DFT results

| crystal | space group | method | remark | result |
|---|---|---|---|---|
| cubic TmAu(111)/cubic CuI(111)A, coincidence cell 2 | - | r2SCAN+rVV10 | this method failed a lab check: work of separation | work of interfacial separation 1.66 J/m2 |
| CoZn3 | I4/mmm, #139 | r2SCAN+rVV10 | - | work of adhesion to the MgO(001) surface from r2SCAN with the rVV10 van der Waals correction 0.58 J/m2; interface energy γ_int on MgO(001) from r²SCAN+rVV10 2.30 J/m2; ratio of work of adhesion to work of cohesion for the interface with MgO(001) (DFT, r2SCAN+rVV10) 0.18 |